DFT results

| Crystal | System | Functional | Remark | Distance of closest approach at 1 eV [Å] | Distance of closest approach at 3 eV [Å] | Distance of closest approach at 10 eV [Å] | Distance of closest approach at 30 eV [Å] | Distance of closest approach at 100 eV [Å] | Distance of closest approach at 300 eV [Å] |
|---|---|---|---|---|---|---|---|---|---|
| pair of neutral O and Xe atoms in vacuum | lowest electronic state found, head-on collision, by centre-of-mass energy | scalar-relativistic r²SCAN | not checked against measurements | 1.681 | 1.545 | 1.360 | 1.168 | 0.936 | 0.701 |